Calculated properties

Within SCAN, cubic TaK₂Br₆ (space group Fm-3m, No. 225) (fixed K₂TaCl₆ cell) is found to have an electronic DOS in a window of about ±0.2 eV centered on the Fermi energy of 0.690 states/eV per atom. Within DFT-PBEsol, hexagonal Ta₂SiC (space group P6₃/mmc, No. 194) (fixed Zr₂SiC cell) is found to have an electronic DOS in a window of about ±0.2 eV centered on the Fermi energy of 0.412 states/eV per atom. MnHgF2 (space group C2/m) was studied in DFT-PBEsol, where its crystallographic density Dx equals 6.515 g/cm³, its ⟨dNN⟩ equals 2.424 angstrom, its a equals 15.88 angstrom, its b equals 3.300 angstrom, its cell parameter along the c axis equals 5.764 angstrom and its angle between the a and c axes of the conventional cell equals 97.92 °. orthorhombic PbCa₃Se₄ (space group Imma, No. 74) was studied in DFT-r2SCAN, where its V/N equals 27.2 Å3/atom.